non-crystalline HfAl2O5, one Ar atom, at one cell's bottleneck, centred 1.09 Å from the nearest atom of the undisturbed glass, closest contact Ar to O 2.43 Å, at the transition state | r2SCAN+rVV10 (remark: a learned potential made the glass; bonds of the glass change; one of the path's saddles is unconfirmed, so the barrier may be too low) | highest harmonic eigenfrequency of the guest with the glass immobilised: 310 cm⁻¹ | 2nd largest harmonic wavenumber of the guest species with the host immobilized: 220 cm⁻¹
BSG (Si30B8O72, B:Si = 4:15), one CO2 molecule, at one cell's lowest site, centred 3.32 Å from the nearest atom of the undisturbed glass, closest contact O to O 3.08 Å, at rest | r2SCAN+rVV10 (remark: the glass is a bond-switching model) | highest harmonic eigenfrequency of the guest with the glass immobilised: 2400 cm⁻¹ | 2nd largest harmonic wavenumber of the guest species with the host immobilized: 1350 cm⁻¹ | harmonic wavenumber ν̃ of the 3rd highest guest mode in a rigid glass matrix: 640 cm⁻¹ | 4th highest harmonic eigenfrequency of the guest with the glass immobilised: 640 cm⁻¹ | 5th highest harmonic eigenfrequency of the guest with the glass immobilised: 80 cm⁻¹ | 6th highest harmonic eigenfrequency of the guest with the glass immobilised: 70 cm⁻¹
non-crystalline La2Si2O7, one Kr atom, at one cell's bottleneck, in a ring of 5 La and 5 O atoms, centred 1.63 Å from the nearest atom of the undisturbed glass, closest contact Kr to O 2.67 Å, at the transition state | r2SCAN+rVV10 (remark: a learned potential made the glass; bonds of the glass change; a lower path may be missing; the top is approximate, as no saddle converged) | highest harmonic eigenfrequency of the guest with the glass immobilised: 190 cm⁻¹ | 2nd largest harmonic wavenumber of the guest species with the host immobilized: 140 cm⁻¹
non-crystalline MgAl2O4, one H2 molecule, at one cell's lowest site, centred 2.46 Å from the nearest atom of the undisturbed glass, closest contact H to O 2.40 Å, at rest | r2SCAN+rVV10 (remark: a learned potential made the glass) | highest harmonic eigenfrequency of the guest with the glass immobilised: 4280 cm⁻¹ | 2nd largest harmonic wavenumber of the guest species with the host immobilized: 610 cm⁻¹ | harmonic wavenumber ν̃ of the 3rd highest guest mode in a rigid glass matrix: 600 cm⁻¹ | 4th highest harmonic eigenfrequency of the guest with the glass immobilised: 520 cm⁻¹ | 5th highest harmonic eigenfrequency of the guest with the glass immobilised: 370 cm⁻¹ | 6th highest harmonic eigenfrequency of the guest with the glass immobilised: 360 cm⁻¹
non-crystalline TiSi2O6, one CH4 molecule, at one cell's lowest site, centred 3.2 Å from the nearest atom of the undisturbed glass, closest contact H to O 2.72 Å, at rest | r2SCAN+rVV10 (remark: a learned potential made the glass) | 13th highest harmonic eigenfrequency of the guest with the glass immobilised: 110 cm⁻¹ | 14th highest harmonic eigenfrequency of the guest with the glass immobilised: 100 cm⁻¹ | 15th highest harmonic eigenfrequency of the guest with the glass immobilised: 70 cm⁻¹